Within r2SCAN+rVV10, a surface Ga atom (bonded to 3 As, and to C of the adsorbate; 0.2 Å below the adsorbate-free surface's top heavy atom) beside intact adsorbed AlEt3 on clean (110) surface of GaAs (coverage 0.74 per nm²) (remark: partly dissociated, with a bond stretched by over 18%) is found to have a shortest Ga–As bond length of 2.47 Å, a largest bonded Ga–As distance of 2.48 Å and an interatomic distance of the Ga-C bond (substrate to adsorbate) of 2.07 Å.